Simulation summary

interstitial O near the interface of amorphous HfO2 on amorphous SiO2 (1.0 Å into the amorphous HfO2 from interface 2, bonded to 2 Hf + 1 O at charge +2, bonded to 2 Hf + 1 Si at charge -2) was studied in hybrid DFT (HSE06) (remark: one site in one model; this method missed its lab check), where its Fermi contact coupling of 17O at the atom carrying the most spin, charge state +1 equals -61.4 MHz.